Calculated properties

1. alpha-alumina, copper at an interstitial site, charge +2, spin 1/2, about Ci symmetry, nucleus: Al with 6 O at 1.82 to 2.08 Å, 2.84 Å from the atom with the most spin, mean of 2 alike: PBEsol on HSE06 geometries (remark: the isotropic part lacks core polarization) isotropic hyperfine parameter a for ²⁷Al -2.42 MHz, b(²⁷Al) = (A∥ − A_iso)/2 0.59 MHz
2. wurtzite aluminum nitride, hydrogen at an interstitial site, charge 0, spin 1/2, about C3v symmetry, nucleus: Al with 4 N at 1.88 to 1.90 Å, 3.69 Å from the atom with the most spin, mean of 3 alike: r²SCAN on HSE06 geometries (remark: this charge is never the stable one; the isotropic part lacks core polarization) isotropic hyperfine parameter a for ²⁷Al 5.78 MHz, b(²⁷Al) = (A∥ − A_iso)/2 0.62 MHz